V2AlC (P6_3/mmc), chlorine interstitial, p(Cl2) = 1 bar, compound formation neglected by r²SCAN+rVV10 on rescaled r²SCAN geometries (remark: not checked against measurements) → log₁₀ solubility of Cl (Cl/host atomic ratio) at 100 °C -47.6, log₁₀ solubility of Cl (Cl/host atomic ratio) at 400 °C -28.8, log₁₀ solubility of Cl (Cl/host atomic ratio) at 800 °C -20.1
RhSi (Pnma), chlorine interstitial, Cl kicks out one Si and occupies its site, HCl and H2 partial pressures of 1 bar each, neglecting compound formation by r²SCAN+rVV10 on rescaled r²SCAN geometries (remark: not checked against measurements) → log₁₀ solubility of Cl (Cl/host atomic ratio) at 100 °C -84.3, log₁₀ solubility of Cl (Cl/host atomic ratio) at 400 °C -49.0, log₁₀ solubility of Cl (Cl/host atomic ratio) at 800 °C -32.5